1. Ba2SrCaS4 (space group P2/m), phosphorus substitutional on sulfur (next to 3 Ba, 1 Ca and 2 Sr), on 1 of 16 sublattice sites: GGA-PBEsol calculated max. energy gap near E_F 1.270 eV, calculated ε(lowest unoccupied) − ε(highest occupied) 0.042 eV
2. Ti2SnPtS8 (space group P3m1): HSE calculated max. energy gap near E_F 0.897 eV, calculated ε(lowest unoccupied) − ε(highest occupied) 0.897 eV